First-principles data

Calculations on MnNiO4Tc (#74) with r2SCAN+U yield a ρ_calc of 5.75 g/cc and an energy above the convex hull of competing phases of -7 meV per atom.
With GGA-PBE, we obtain for TlCdCl3 (Pnma) a ρ_calc of 4.97 g/cc, an energy above the convex hull of competing phases of -14 meV per atom and a cohesive energy Ec of 2.53 eV per atom. As measured, TlCdCl3 (phase not stated) has a density of 5.31 g/cm³.
With GGA-PBE, we obtain for Ca2Mn2NiSb4 (#99) a ρ_calc of 5.83 g/cc, an energy above the convex hull of competing phases of 42 meV per atom, a cohesive energy Ec of 3.45 eV per atom and a density of states at the Fermi level of 0.48 per eV per atom.
With GGA-PBE, we obtain for FeGa6Lu2 (#225) a ρ_calc of 8.54 g/cc, an energy above the convex hull of competing phases of 38 meV per atom, a cohesive energy Ec of 3.64 eV per atom and a density of states at the Fermi level of 0.51 per eV per atom.
With GGA-PBE, we obtain for NiCr2O7 (P21) a ρ_calc of 2.97 g/cc, an energy above the convex hull of competing phases of -12 meV per atom and a cohesive energy Ec of 5.03 eV per atom.
With r²SCAN, we obtain for BiCs2K (#216) a ρ_calc of 4.53 g/cc, an energy above the convex hull of competing phases of 15 meV per atom and a cohesive energy Ec of 1.63 eV per atom.
Calculations on BiCsSn (#62) with GGA-PBE yield a ρ_calc of 5.65 g/cc, an energy above the convex hull of competing phases of 2 meV per atom, a cohesive energy Ec of 2.43 eV per atom and a density of states at the Fermi level of 0.15 per eV per atom.
Calculations on MgPd3HgIn (P4mm) with r²SCAN yield a ρ_calc of 10.77 g/cc, an energy above the convex hull of competing phases of 41 meV per atom, a cohesive energy Ec of 3.33 eV per atom and a density of states at the Fermi level of 0.37 per eV per atom.
Calculations on B3Ni3Rh3Sc (#186) with r²SCAN yield a ρ_calc of 8.48 g/cc, a cohesive energy Ec of 5.77 eV per atom and a density of states at the Fermi level of 0.374 per eV per atom.
Calculations on FeHgI4 (#23) with r2SCAN+U+rVV10 yield a ρ_calc of 5.43 g/cc and an energy above the convex hull of competing phases of 25 meV per atom.
With r²SCAN, we obtain for Gd2MnAu2 (Immm) a ρ_calc of 10.95 g/cc, an energy above the convex hull of competing phases of 91 meV per atom, a cohesive energy Ec of 4.24 eV per atom and a density of states at the Fermi level of 0.75 per eV per atom.
Calculations on Ru2Se3Te (#148) with r²SCAN yield a ρ_calc of 8.25 g/cc and a cohesive energy Ec of 4.16 eV per atom.